rhombohedral Hg₂PI (R3m), -2.4% uniaxial strain along [11-20] by PBE+D3(BJ) -> mean transverse strain 0.850 %